DD-PBE0 on HSE06 geometries predicts that a V$_{Al}$-Sc$_{Al}$ pair in aluminum nitride (AlN) (charge 0, spin 3/2, about Cs symmetry, nucleus: Al with 4 N at 1.87 to 1.89 Å, 1.87 Å from the atom with the most spin, mean of 2 alike, the lower in isotropic coupling's size of 2 such) (remark: the isotropic part lacks core polarization) has an isotropic ²⁷Al hyperfine coupling a of -8.71 MHz and an axial ²⁷Al hyperfine coupling b (A∥ = a + 2b) of 0.38 MHz.